{"formula": "C15 NbCr2", "sg": "Fd-3m", "xc": "PBE0", "heat of formation [eV/atom]": 0.7, "experiment": "formation enthalpy = -20.9 kJ/mol (cubic, 298 K)"}